DFT results

Pb3Sn2Se5 in Immm, (010) surface, 9.1 Å film by HSE → average nearest-neighbor distance 2.950 Å, z_max − z_min of the slab's atomic positions 6.026 Å, shortest interatomic distance 2.894 Å
CoVO4 in C2/m, (100) surface, 11.0 Å film by HSE → average nearest-neighbor distance 1.722 Å, z_max − z_min of the slab's atomic positions 11.79 Å, shortest interatomic distance 1.549 Å